r2SCAN run on Rb2NiF5 (P4/mmm), spins alternating (110) planes finished: net magnetization = 0.00 μB/atom